When a free-standing 2D crystal of rhombohedral WS₂ (3 layers) is calculated with vdW-DF, the hole mass (harmonic mean over directions) is 0.867 m_e.

We ran DFT (r2SCAN) on the point defect Bi_{Nb} in orthorhombic Zr₂TaNbN₄ (space group Pmm2) (1 in 4) and found that its lattice constant a is 3.107 Å, its lattice constant b is 5.575 Å, its lattice constant c is 5.373 Å, its mean distance from the doped site to its 6 nearest neighbours is 2.412 Å and its change in volume per atom is 2.952 %.